Computed values

near-interface N_O in an a-Al2O3/a-InGaZnO4 stack, z = 6.6 Å into a-InGaZnO4 (z = 0 at interface 2), bonding neighbors: 2 Ga, 1 In, 1 Zn by TASK (remark: one site in one model; includes a wider rearrangement of the stack; not converged with the cell's size; its depth differs with its charge; the same calculation in HSE06 missed its lab check) -> spacing of the (q/q−1) and (q+1/q) charge transition levels, U_eff = ε(q/q−1) − ε(q+1/q), at q = 0 0.14 eV